| crystal | space group | case | method | remark | formation energy [eV/atom] | experimental value |
|---|---|---|---|---|---|---|
| Ti2GeO6 | C2 | - | DFT (PBEsol) | - | -2.59 | - |
| Ti2SnPb3O9 | Cmmm | - | DFT (PBEsol) | - | -2.07 | - |
| CsBr2F | P4/mmm | - | DFT (PBEsol) | - | -1.51 | - |
| Mg4LiAs3 | P-6m2 | - | DFT (PBEsol) | - | -0.37 | - |
| In2AlY3N6 | P31m | - | PET-OMat-S (machine-learned potential) | - | -0.96 | - |
| MnFeTi4O8 | F-43m | - | DFT (PBEsol) | - | -2.49 | - |
| Co2PtGe | Fm-3m | - | r2SCAN meta-GGA | doubtful | 0.02 | - |
| GaAlP2 | R3m | - | SevenNet-0 (machine-learned potential) | - | -0.54 | - |
| TlAuH4 | Cmmm | - | rev-vdW-DF2 | - | 0.35 | - |
| Ga2InScO6 | R3 | - | DFT-LDA | doubtful: it includes the strain energy of another functional's geometry | -2.46 | - |
| oP10-chromium tetraboride | - | - | rev-vdW-DF2 | doubtful: it includes the strain energy of another functional's geometry | -0.32 | - |
| AlGa2LuS6 | R3 | - | optB88-vdW | - | -1.21 | - |
| wurtzite carborundum | - | from an initial WZ structure | SevenNet-0 (machine-learned potential) | - | -0.28 | SiC (phase not stated): formation enthalpy -65.3 kJ/mol, or -0.338 eV/atom (298 K) |
| Al8Cu3Ru | C222 | - | DFT-LDA | - | -0.25 | - |
| strontium aluminum niobate | P4/mmm | - | DFT (PBEsol) | - | -3.06 | - |
| quartz-type germanium(IV) oxide | - | - | MACE-MPA-0 (machine-learned potential) | - | -1.79 | formation enthalpy -132.3 kcal/mol (hexagonal, α-quartz type, 298 K) |
| Ni4MnAg3 | I4/mmm | - | DFT (PBEsol) | doubtful: it includes the strain energy of another functional's geometry | 0.24 | - |
| ordered Hf0.5Ti0.5NbSi4 | Imm2 | - | DFT (PBE) | doubtful: it includes the strain energy of another functional's geometry | -0.46 | - |
| zinc silicon diarsenide | R3m | - | MACE-MPA-0 (machine-learned potential) | - | -0.10 | ZnSiAs2 (I-42d): formation enthalpy -0.241 eV/atom |
| Zr3SrPb2O9 | P4/mmm | - | LAK | doubtful: it includes the strain energy of another functional's geometry | -3.06 | - |
| ZnCdMgTe3 | P3m1 | - | DFT (PBEsol) | - | -0.51 | - |
| ordered Sn0.25Ge0.75 | P3m1 | - | rSCAN | - | 0.07 | - |
| ordered Cd0.5Hg0.5BrI | Pmm2 | - | PBE+D3(BJ) | - | -0.75 | - |
| PtRhW6 | P4/mmm | - | MACE-MPA-0 (machine-learned potential) | - | 0.05 | - |
| ordered WS1.2Se0.8 | Cm | - | DFT-LDA | doubtful: it includes the strain energy of another functional's geometry | -0.85 | - |
| GaBNP | P-6m2 | - | r2SCAN+D3(BJ) | - | -0.14 | - |
| Cr4MgO8 | F-43m | - | revPBE | doubtful: it includes the strain energy of another functional's geometry | -1.91 | - |
| ordered Sc0.8In0.2N | C2/m | - | DFT (PBE) | doubtful: it includes the strain energy of another functional's geometry | -1.44 | - |
| Sn2Se3Te | - | sheet | DFT-LDA | doubtful: it includes the strain energy of another functional's geometry | -0.17 | - |
| Mn2BiBr | P3m1 | - | PET-OMat-S (machine-learned potential) | doubtful: it relaxed to a cell whose proportions differ from the given one's by over 8% | 0.18 | - |
| hafnium(III) chloride | P63/mcm | - | PET-OMat-S (machine-learned potential) | doubtful: it includes the strain energy of another functional's geometry | -1.89 | HfCl3 (phase not stated): formation enthalpy -195 kcal/mol (298 K) |
| BaPbPBr | Pmm2 | - | DFT (PBEsol) | - | -0.78 | - |